DFT results

crystal & space group & theory & result \\
\hline
Hf2ZnAl2 & C2/m & DFT-r2SCAN & formation energy per atom -0.38 eV/atom \\
Hf6MnSb2 & P-62m & DFT-r2SCAN & formation energy per atom -0.43 eV/atom \\
CaPbIn2O6 & R3 & DFT-r2SCAN & electric field gradient V_zz at Ca 2.50 ×10²¹ V/m²; EFG asymmetry parameter η at the Ca site 0.00; Ca quadrupolar coupling constant C_Q (absolute value) 2.46 MHz; frequency of the uppermost Ca NQR line 0.528 MHz; electric field gradient V_zz at Pb 7.32 ×10²¹ V/m²; EFG asymmetry parameter η at the Pb site 0.00 \\
Nb6CP2 & P21/c & DFT-r2SCAN & electric field gradient V_zz at C 0.52 ×10²¹ V/m²; EFG asymmetry parameter η at the C site 1; electric field gradient V_zz at P -2.00 ×10²¹ V/m²; EFG asymmetry parameter η at the P site 0.39 \\